Computed values

r2SCAN meta-GGA gives a Zn atom (bonded to 4 O; 3.13 Å from the defect) at an O vacancy (charge +2; the missing O was bonded to 1 Ga and 2 Zn; nearest metals Zn at 1.8 Å, Zn at 1.8 Å, Ga at 2.9 Å, Zn at 3.1 Å and Zn at 3.5 Å) in amorphous Ga-Zn oxide (Ga:Zn = 1:5) (remark: such values missed their lab check; a learned potential made the glass) a quadrupole coupling C_Q of ⁶⁷Zn of -19.0 MHz and a field-gradient asymmetry η of 0.61.